DFT results

With ωB97X-D3(BJ), we obtain for gaseous OAc⁺ (singlet, rearranged, cation of: the neutral radical of the acetato ligand) a net charge on each O atom from Hirshfeld population analysis of 0.01 e.